Formula	Symmetry	System	Method	Result
BaAc₂O₄	Pnma, orthorhombic	-	DFT-r2SCAN	volume per atom 19 Å³/atom
TiRh₃Ir₈	P-3m1, trigonal	-	DFT-r2SCAN	E_form -0.3 eV atom⁻¹
SmZr2N3	P-3m1	(10-13) surface	DFT-r2SCAN	workfunction 2.3 eV
BiInO3	Pna21	-	DFT-HSE06	calculated E_g 4.2 eV
NaTl2Ba(BO3)3	R3	-	DD-RSH-CAM with spin-orbit coupling	calculated E_g 3.8 eV
MgHg4TeSe4	I-4	-	r2SCAN+rVV10	magnetic moment per atom 0.0 μB/atom
Cd₆Si₂As₅Cl₅	C2, monoclinic	-	DFT-HSE06	calculated E_g 1.8 eV
AuCrTe₄	P2₁/c, monoclinic	-	DFT-r2SCAN	theoretical density 7.95 g/cc; signed distance to the hull of all other phases (positive above) 94 meV atom⁻¹; cohesive energy 2.83 eV atom⁻¹; Fermi-level density of states 0.26 per eV per atom
LiNiAlO₄	P4₁22, tetragonal	Co at the Ni position (CoNi)	the study of a defect (r2SCAN, along one configuration coordinate)	room-temperature linewidth of the acceptor emission band 0.41 eV; defect Huang-Rhys factor S 6.2
RbCa2Mo2ReO12	C2/c	-	DFT-r2SCAN	E_form -2.4 eV atom⁻¹
Sc2Cu2Ag	I4/mmm	-	DFT-r2SCAN	theoretical density 6.38 g/cc; signed distance to the hull of all other phases (positive above) 39 meV atom⁻¹; cohesive energy 3.97 eV atom⁻¹; Fermi-level density of states 0.49 per eV per atom
Li₄BiNb₃O₁₂	R3, rhombohedral	-	DFT-r2SCAN	volume per atom 11 Å³/atom